Simulation summary

Within r2SCAN+rVV10//rev-vdW-DF2, H2O2(ad) → 2 OH(ad) on Rh(111) (CH3C precoverage: 6.0 nm⁻²) (slab area 1.01 × 10⁻¹⁴ cm² per cell) (remark: the same calculation in rev-vdW-DF2 missed its lab check on clean surfaces' barriers; the slab's lower magnetic state isn't used) is found to have an activation barrier from the adsorbed reactant of 0.19 eV and a reverse activation barrier from the separately adsorbed products of 2.88 eV.
Within r2SCAN+rVV10//rev-vdW-DF2, the loss of one H atom from adsorbed CH3C(CH)CH3 to the Al/Co-terminated CoAl(110) surface, leaving CH3C(C)CH3* and H* (remark: the same calculation in rev-vdW-DF2 missed its lab check; the slab's lower magnetic state isn't used) is found to have an activation barrier from the adsorbed reactant of 0.06 eV.
Within RPBE//rev-vdW-DF2, the reaction Ni(tmeda)* → Ni* + tmeda* on Si-terminated NiSi2(111) (tmeda: tetramethylethylenediamine) is found to have an activation barrier from the adsorbed reactant of 0.36 eV.
Within rev-vdW-DF2, the reaction SiIN(CH3)2* → SiN(CH3)2* + I* on Si-terminated C54-TiSi2(111) (remark: this method missed its lab check) is found to have an activation barrier from the adsorbed reactant of 0.43 eV.
Ir(CH3NC(CH3)NCH2)(CO)2* → Ir(CO)2* + CH3NC(CH3)NCH2* on Ir(111) was studied in rev-vdW-DF2 (remark: this method missed its lab check), where its activation barrier from the adsorbed reactant equals 0.28 eV.
dissociation of adsorbed RuH2(PF3)3 into RuH(PF3)3* and H* on Al-terminated RuAl(100) was studied in r2SCAN+rVV10//rev-vdW-DF2 (remark: the same calculation in rev-vdW-DF2 missed its lab check), where its activation barrier from the adsorbed reactant equals 0.16 eV.
the reaction CH* → C* + H* on Ru(10-15) was studied in RPBE//rev-vdW-DF2, where its activation barrier from the adsorbed reactant equals 0.92 eV.
dissociation of adsorbed SiH2Cl into SiHCl* and H* on Si-terminated CoSi2(111) was studied in r2SCAN+rVV10//rev-vdW-DF2 (remark: the same calculation in rev-vdW-DF2 missed its lab check), where its activation barrier from the adsorbed reactant equals 0.07 eV.
Within optB88-vdW//rev-vdW-DF2, the elementary step CH2CO* → CH2* + CO* on Si-terminated RhSi(011) in the MnP structure (b < a < c setting) (remark: the same calculation in rev-vdW-DF2 missed its lab check) is found to have an activation barrier from the adsorbed reactant of 0.85 eV and an energy of the transition state relative to the gas-phase reactant of -0.78 eV.
loss of N(CH3)2 from surface-bound AlH2(N(CH3)2), giving AlH2* + N(CH3)2*, on Al/Ir-terminated IrAl(110) was studied in r2SCAN+rVV10//rev-vdW-DF2 (remark: the same calculation in rev-vdW-DF2 missed its lab check; a bond is so stretched that an adsorbate may be little more than its pieces), where its activation barrier from the adsorbed reactant equals 1.09 eV.
dissociation of adsorbed TiI3 into TiI2* and I* on Al-terminated Al3Ti(110) was studied in optB88-vdW//rev-vdW-DF2 (remark: the same calculation in rev-vdW-DF2 missed its lab check), where its activation barrier from the adsorbed reactant equals 0.27 eV.
the reaction C2H4* → 2 CH2* on Si-terminated PtSi(011) (axes b < a < c) was studied in RPBE//rev-vdW-DF2, where its activation barrier from the adsorbed reactant equals 2.34 eV and its energy of the transition state relative to the gas-phase reactant equals 1.02 eV.